Calculated properties

| compound | symmetry | method | cell volume per atom [Å³/atom] |
|---|---|---|---|
| Ga2 Ir1 Rh1 | Fm-3m | r²SCAN | 13.7 |